Compound & Symmetry & Method & Result \\
\hline
IrPtGe & F-43m & PBEsol & V/N 15.9 Å³/atom \\
tetragonal AgBaGe$_3$ & No. 107 & r2SCAN & density of states within about 0.2 eV of the Fermi energy 0.228 states/eV per atom \\